a (110)-oriented In2PdSc surface (C2/m, no. 12) (11.2 Å thin film) was studied in DFT (PBEsol), where its mean density of states in a window of roughly ±0.2 eV centred on EF equals 0.692 states/eV per atom.

Within DFT (LDA), a (10-10)-oriented Al3PtMg3Ge2 surface (P-62m, no. 189) (11.7 Å thin film) (remark: doubtful: it includes the strain energy of another functional's geometry) is found to have a γ_surf of 1.0 J/m^2.

Within DFT (r2SCAN), AlAg2SrSe4 (I222, no. 23) is found to have an atomic volume of 25 Å³ per atom.

a (010)-oriented Pd3Pt4 surface (Immm, no. 71) (7.8 Å thin film) was studied in DFT (LDA), where its vacuum work function equals 5.7 eV.

Within TASK, IrLiCs2Br6 (P-3m1, no. 164) (remark: doubtful) is found to have a directionally averaged hole effective mass (harmonic mean) of 2.931 m_e.

Within DFT (r2SCAN), a (0001)-oriented Ni2SnSe3 surface (P-3m1, no. 164) (15.2 Å thin film) is found to have a nearest-neighbor distance averaged over all atoms of 2.423 Å, a film thickness measured between the outermost atomic centers of 13.40 Å and a shortest interatomic distance of 2.360 Å.

Within DFT (r2SCAN), a (10-10)-oriented IrScY surface (P-62m, no. 189) (6.1 Å thin film) is found to have a nearest-neighbor distance averaged over all atoms of 2.697 Å, a film thickness measured between the outermost atomic centers of 4.972 Å and a shortest interatomic distance of 2.517 Å.

Within hybrid DFT (HSE06), a (110) slab of Ru2WSi (roughly 8 angstroms thick, using the ordered phase's crystallographic axes) is found to have a mean density of states in a window of roughly ±0.2 eV centred on EF of 0.420 states/eV per atom.